Simulation summary

Ti_Al at the Σ3 (111)[1-10] STGB in CsCl-type IrAl, on the Al site under the strongest compression, 1 solute/0.62 nm² by r²SCAN (remark: not checked against measurements) -> segregation energy from a substitutional site in bulk IrAl (negative if bound) -0.53 eV